We ran GW (G0W0 from r2SCAN) on Ga3AsSe3 in Cm and found that its calculated smallest valence-to-conduction band separation at the same k-point is 1.66 eV, its quasiparticle weight at the valence band maximum is 0.76, its quasiparticle weight at the conduction band minimum is 0.79, its calculated band gap with SOC is 1.62 eV and its calculated minimum direct band gap with spin-orbit coupling is 1.65 eV. Measurements on Ga2.25As0.75Se2.25 (alloy, sphalerite, F-43m) find a band gap of 1.7 eV (conductivity and Hall vs temperature).
We ran r2SCAN+rVV10 on Ag2 Ga1 In1 Te4 in I-42m, no. 121 and found that its elastic modulus c11 is 58.4 GPa, its elastic modulus c12 is 41.9 GPa, its elastic modulus c13 is 40.8 GPa, its elastic modulus c33 is 61.6 GPa, its elastic modulus c44 is 19.6 GPa and its elastic modulus c66 is 22.4 GPa.